Simulation summary

La4W3N10 (No. 139) by DFT-r2SCAN => partial DOS of La 5d states at E_F per eV and La atom 0.046, partial DOS of La 4f states at E_F per eV and La atom 0.033, partial DOS of W 5d states at E_F per eV and W atom 0.044, partial DOS of N 2p states at E_F per eV and N atom 0.26
Sr3Mn2Sn7 (Cmmm) by DFT-r2SCAN => partial DOS of Sr 4d states at E_F per eV and Sr atom 0.22, partial DOS of Mn 3d states at E_F per eV and Mn atom 0.42, partial DOS of Sn 5s states at E_F per eV and Sn atom 0.045, partial DOS of Sn 5p states at E_F per eV and Sn atom 0.33
Y2RhIr3Ga4 (P-4m2) by DFT-r2SCAN => partial DOS of Y 4d states at E_F per eV and Y atom 0.52, partial DOS of Rh 4d states at E_F per eV and Rh atom 0.24, partial DOS of Ir 5d states at E_F per eV and Ir atom 0.40, partial DOS of Ga 4s states at E_F per eV and Ga atom 0.048, partial DOS of Ga 4p states at E_F per eV and Ga atom 0.33
V2Rh3Pd (Cmmm) by DFT-r2SCAN => partial DOS of V 3d states at E_F per eV and V atom 0.96, partial DOS of Rh 4d states at E_F per eV and Rh atom 0.45, partial DOS of Pd 4d states at E_F per eV and Pd atom 0.34
LaPdSb (No. 186) by r²SCAN+rVV10 => partial DOS of La 5d states at E_F per eV and La atom 0.27, partial DOS of La 4f states at E_F per eV and La atom 0.013, partial DOS of Pd 4d states at E_F per eV and Pd atom 0.036, partial DOS of Sb 5s states at E_F per eV and Sb atom 0.002, partial DOS of Sb 5p states at E_F per eV and Sb atom 0.024
TbV4Fe8 (No. 139) by DFT-r2SCAN => partial DOS of Tb 5d states at E_F per eV and Tb atom 0.43, partial DOS of V 3d states at E_F per eV and V atom 0.71, partial DOS of Fe 3d states at E_F per eV and Fe atom 0.30
BaAu6Sb4 (No. 174) by DFT-r2SCAN => partial DOS of Ba 5d states at E_F per eV and Ba atom 0.28, partial DOS of Au 5d states at E_F per eV and Au atom 0.11, partial DOS of Sb 5s states at E_F per eV and Sb atom 0.039, partial DOS of Sb 5p states at E_F per eV and Sb atom 0.55
Ca2Ag2Au (No. 12) by DFT-r2SCAN => partial DOS of Ca 3d states at E_F per eV and Ca atom 0.40, partial DOS of Ag 4d states at E_F per eV and Ag atom 0.024, partial DOS of Au 5d states at E_F per eV and Au atom 0.037
LaIrCuIn5 (No. 44) by DFT-r2SCAN => partial DOS of La 5d states at E_F per eV and La atom 0.56, partial DOS of La 4f states at E_F per eV and La atom 0.12, partial DOS of Ir 5d states at E_F per eV and Ir atom 0.46, partial DOS of Cu 3d states at E_F per eV and Cu atom 0.088, partial DOS of In 5s states at E_F per eV and In atom 0.063, partial DOS of In 5p states at E_F per eV and In atom 0.26
FePd6In (No. 123) by DFT-r2SCAN => partial DOS of Fe 3d states at E_F per eV and Fe atom 0.38, partial DOS of Pd 4d states at E_F per eV and Pd atom 0.55, partial DOS of In 5s states at E_F per eV and In atom 0.12, partial DOS of In 5p states at E_F per eV and In atom 0.16
Ca3HfPt4 (No. 123) by DFT-r2SCAN => partial DOS of Ca 3d states at E_F per eV and Ca atom 0.20, partial DOS of Hf 5d states at E_F per eV and Hf atom 0.91, partial DOS of Pt 5d states at E_F per eV and Pt atom 0.21
Ca4GaSn3 (Pmm2) by DFT-r2SCAN => partial DOS of Ca 3d states at E_F per eV and Ca atom 0.22, partial DOS of Ga 4s states at E_F per eV and Ga atom 0.018, partial DOS of Ga 4p states at E_F per eV and Ga atom 0.33, partial DOS of Sn 5s states at E_F per eV and Sn atom 0.013, partial DOS of Sn 5p states at E_F per eV and Sn atom 0.18
ScZrAu2Ga2 (No. 187) by DFT-r2SCAN => partial DOS of Sc 3d states at E_F per eV and Sc atom 0.94, partial DOS of Zr 4d states at E_F per eV and Zr atom 1.62, partial DOS of Au 5d states at E_F per eV and Au atom 0.13, partial DOS of Ga 4s states at E_F per eV and Ga atom 0.017, partial DOS of Ga 4p states at E_F per eV and Ga atom 0.28
In7GaSn4 (No. 12) by DFT-r2SCAN => partial DOS of In 5s states at E_F per eV and In atom 0.11, partial DOS of In 5p states at E_F per eV and In atom 0.30, partial DOS of Ga 4s states at E_F per eV and Ga atom 0.068, partial DOS of Ga 4p states at E_F per eV and Ga atom 0.37, partial DOS of Sn 5s states at E_F per eV and Sn atom 0.069, partial DOS of Sn 5p states at E_F per eV and Sn atom 0.52
SrCuSn6 (No. 123) by DFT-r2SCAN => partial DOS of Sr 4d states at E_F per eV and Sr atom 0.35, partial DOS of Cu 3d states at E_F per eV and Cu atom 0.093, partial DOS of Sn 5s states at E_F per eV and Sn atom 0.10, partial DOS of Sn 5p states at E_F per eV and Sn atom 0.37
Ca2Au7 (No. 63) by DFT-r2SCAN => partial DOS of Ca 3d states at E_F per eV and Ca atom 0.27, partial DOS of Au 5d states at E_F per eV and Au atom 0.070